Calculated properties

Within r2SCAN ΔSCF on r2SCAN+rVV10 geometries, a surface Si atom (bonded to 3 Si, and to Si of the adsorbate; 1.5 Å below the adsorbate-free surface's top heavy atom) beside reacted SiCl2 (turned into Cl2HOSi (with OH from the slab, on Si)) on Si(100)-(2×1), with one OH and one H on each dimer, and every OH on the same side of the row (coverage 0.85 per nm²) (remark: its lab check passed, but had no case like this; the surface is metastable, as it has a lower form; other products may be lower) is found to have a core-level Si 2p3/2 binding energy (from the vacuum level of the adsorbate-free surface, calibrated to one measured line) of 103.73 eV, a core-level Si 2p3/2 binding-energy shift (relative to the substrate's own line) of 0.16 eV, an initial-state part of the Si 2p3/2 shift (relative to the substrate's own line) of 0.04 eV and a final-state (screening) part of the Si 2p3/2 shift (relative to the substrate's own line) of 0.12 eV.